DFT results

h-BN in P63/mmc, C on B's site next to N on B's site, at the measured lattice, charge 0, spin 1/2, about C1 symmetry, nucleus: B with 3 N at 1.45 to 1.47 Å, 2.49 Å from the atom with the most spin
functional: r²SCAN on HSE06 geometries
e²qQ/h for ¹¹B: 3.46 MHz
site spin magnetisation (Voronoi-cell integration): 0.033 electrons